GaAl2Ge2As3 in R3m, (11-20) surface by r²SCAN => surface energy 0.90 J/m2
Fe2GaB2(010) surface in Cmcm by r²SCAN => surface energy 0.88 J/m2
Bi2Pt3Te4 in P-3m1 by r2SCAN+D4 => shear modulus 26 GPa, Young's modulus 66 GPa
ZnBe3Te4(11-20) surface in P3m1 by r2SCAN+rVV10 => ionization energy 5.43 eV
SrTi3O7(10-1) surface in Cm by r²SCAN (remark: may be polar) => surface energy 1.08 J/m2
Ca4InO(130) surface in Cmcm by r2SCAN+rVV10 => work function 3.09 eV
Ba4Sc3TcO12 in Im-3m by r2SCAN, at 300 K with vibrations => volume at 300 K with vibrations by r2SCAN 14.18 Å³ per atom
AcH2 in Fm-3m, no spin by r2SCAN+rVV10 => formation energy -0.70 eV/atom
La4O5Te in P-3m1 by r²SCAN => shear modulus 42 GPa, Young's modulus 112 GPa
Zr2Si3(103) surface in Pmma by r²SCAN => work function 4.38 eV
BaAcSiO3N in P21/c, (101) surface by r²SCAN => surface energy 1.04 J/m2
Mo3B2S9 in P-62m by r2SCAN+rVV10 => calculated band gap 1.27 eV
Ni4VW3O16 in P2 by r²SCAN => density 7.34 g/cm³, energy above competing phases 32 meV/atom, cohesive energy 5.80 eV/atom, states at Fermi level 0.19 per eV per atom
alpha-TeO2 by HSE06 with spin-orbit coupling where it matters, over all directions => mean electron effective mass 1.53 m_e
SiC in Pnma by HSE06 => formation energy -0.23 eV/atom; vs experimental value: SiC (phase not stated): formation enthalpy = -65.3 kJ/mol, or -0.338 eV/atom (298 K, marked uncertain)
Pb2RuIrO7 in Imma, neutral O vacancy by r²SCAN => change of the net moment by a vacancy 0.00 μB